Computed values

gaseous AsHEt, name: ethylhydridoarsenic / binary-encounter-Bethe (BEB) theory on G0W0 levels//ωB97X-D3(BJ) (remark: this method missed its lab check) / peak electron-impact TICS: 10.8 Å²
gaseous Re(OH)3, name: trihydroxorhenium / binary-encounter-Bethe (BEB) theory on G0W0 levels//ωB97X-D3(BJ) (remark: not checked against measurements) / peak electron-impact TICS: 12.5 Å² / incident electron energy at maximum ionization cross section: 80 eV